## Lu2SiS (space group R-3m, #166)
HSE06 results
B0: 73 GPa